Simulation summary

PdPt2Zn (P4/mmm) by DFT (r2SCAN) -> mean Bader basin volume (Pd) 14.5 Å³, mean Bader basin volume (Pt) 17.1 Å³, mean Bader basin volume (Zn) 10.1 Å³